DFT results

With PBEsol ΔSCF on r2SCAN geometries, we obtain for the H-Al pair (Hᵢ–Al_C) in carbon [Fd-3m] (charge 0, atom: Al with 1 H at 1.45 Å and 6 C at 1.72 to 2.34 Å, part of the defect) (remark: such values missed their lab check, which had only other elements) an Al 2p binding energy minus that of aluminum substituting for carbon in charge state -1 of 2.36 eV. Calculations on the reaction MoO2Cl2 → MoO2Cl* + Cl* (dissociative adsorption) on Cu(111) clean surface (0.88 nm² surface cell) with r2SCAN+rVV10 (remark: this method missed its lab check on barriers; a barrierless path may exist; a higher saddle may lie on the way; the saddle covers only a later part of the step) yield a forward barrier from the beginning of the reaction path of 0.37 eV, a transition-state energy relative to the separated reactants of -1.44 eV, a barrier for the reverse reaction of 0.39 eV and an overall energy barrier (largest rise from any state to a later one) of 0.37 eV. Calculations on an In atom (bonded to 5 O; to 4 O without the defect; 2.76 Å from the defect) at interstitial H (charge -1; as a hydroxyl; nearest metals Ga at 2.4 Å, In at 2.8 Å, In at 2.9 Å, In at 3.1 Å and Ga at 3.1 Å) in amorphous phase of In-Ga-Zn-O with 3:2:1 cation stoichiometry with r2SCAN (remark: not checked against measurements; a learned potential made the glass; metals trap two of the electrons, and in HSE06 such forms are almost never as stable as charge +1; includes a lasting rearrangement of the glass; without the cell's charged background, about 0.2 eV higher per unit of positive charge; with the core hole its sign may differ) yield an initial-state In 1s core-level binding energy shift relative to the In average in the defect-free film of -0.32 eV and a ΔE_B(In 1s, initial state) with respect to the same site in the defect-free cell of -0.41 eV. Calculations on Hf₀.₅Zr₀.₅O₂:Zn (Pca2₁, 6.25% cation-site substitution, 3.12% of O sites vacant for charge balance) (zero stress, single Hf₁₅Zr₁₅Zn₂O₆₂ SQS, homogeneous polarization switching via the tetragonal phase) with r2SCAN (remark: not checked against measurements) yield an activation barrier for ferroelectric switching of 38.2 meV per formula unit, a relative energy of the reversed state (initial state = 0, dopants not redistributed) of 5.0 meV per formula unit and a spontaneous polarization P_s (half the switched charge along c) of 44.1 μC/cm².